First-principles data

| crystal | case | functional | remark | log10 of the equilibrium fractional coverage by the intact molecule, ignoring reactions (250 °C) |
|---|---|---|---|---|
| TiN(100) (clean surface) | ZrCl4 adsorbed on a full inhibitor layer of aniline (bound by aniline → C6H6N* + ½ H2; 4.5 per nm²), 1.78 nm² cell, gas at 10 Pa | transition-state theory on r2SCAN+rVV10 | not checked against measurements; with estimated vibrations | -10.7 |